First-principles data

r2SCAN meta-GGA run on La5Si2O12 (space group C2/m) finished: density of states within about 0.4 eV of the Fermi energy = 0.554 states/eV per atom
EAM (force field) run on Co6PtNi (space group Pmm2) finished: V/N = 11 Å³/atom
vdW-DF2 run on LuFeGe2 (space group Cmcm), -4.5% biaxial strain in the (001) plane finished: density of states within about 0.2 eV of the Fermi energy = 0.828 states/eV per atom
N12 run on L12 NbCo3 (space group Pm-3m), +0.8% uniaxial strain along [001] finished: density of states within about 0.2 eV of the Fermi energy = 1.006 states/eV per atom, mean Fermi velocity ⟨v_F⟩ = 2.575 10⁵ m/s, strain energy per atom = 0.447 meV/atom, uniaxial normal stress (compression negative) = 2.078 GPa
PBEsol+D3(BJ) run on Au2ZnSiS3Se (space group Cm) (remark: doubtful: it includes the strain energy of another functional's geometry) finished: ΔH_f = -0.3 eV per atom
HSE06+D3(BJ) run on C12H6Se6 (space group C2/c) finished: theoretical bandgap energy = 1.7 eV
r2SCAN+rVV10+SOC run on HfWSe4 (space group P-3m1) finished: V/N = 23 Å³/atom
DFT (PBEsol) run on CdSnZn2O4 (space group P2/m) finished: V/N = 12 Å³/atom